Simulation summary

According to r²SCAN, a Ga atom (neighbours O at 1.90, 1.92, 1.97 and 2.07 Å; nearest metal In at 3.11 Å; 1.79 Å from the defect) with the most spin in its sphere at an O vacancy (charge +1; the missing O was bonded to 3 Ga; nearest metals Ga at 1.8 Å, Ga at 2.1 Å, Ga at 3.0 Å, Zn at 3.1 Å and Ga at 3.5 Å) in amorphous oxide with a metal composition of In:Ga:Zn = 1:4:1 (remark: not checked against measurements; a learned potential made the glass; this method's Ga and In couplings were 30 to 70% too small in two measured radicals; the isotropic part lacks core polarization; this form is never the stable one in HSE06) has a ⁶⁹Ga isotropic HFC constant of 2427 MHz, a ⁶⁹Ga principal HFCC (smallest in magnitude) of 2362 MHz, a ⁶⁹Ga HFC tensor principal value of intermediate magnitude of 2363 MHz and a largest-magnitude principal value of the ⁶⁹Ga hyperfine tensor of 2556 MHz.
At the r2SCAN+rVV10//rev-vdW-DF2 level, H transfer from adsorbed CH2CHCCH to the Mo/Si-terminated tetragonal MoSi2(110) surface to give CHCHCCH* and H* (remark: not checked against measurements) shows a reaction energy with each species adsorbed separately of 0.18 eV.
At the HSE06 on r2SCAN+rVV10 geometries level, monoclinic (P21/c) Hf0.5Zr0.5O2 with La on 6.25% of the cation sites, compensating vacancies on 1.56% of the O sites and uncompensated vacancies on 3.12% of the O sites (stress-free, one quasi-random Hf15Zr15La2O61 cell) (remark: not checked against measurements) shows a calculated Eg (counting any defect levels) of 1.21 eV.
According to ωB97M-V/SMD//B3LYP-D4, the second intermediate in the aqueous cleavage of the Si-Si bond of Si(NH2)3-SiH3 (a cluster model of silicon-rich nitride) by HF2⁻ (3 further explicit waters, etchant at 1 mol/L, associative path; at this point: adduct) has a WBI(Si–Si_leaving) of 0.78, a q_IAO(central Si) of 1.52 e and a net atomic charge of the leaving Si from IAO population analysis of 0.17 e.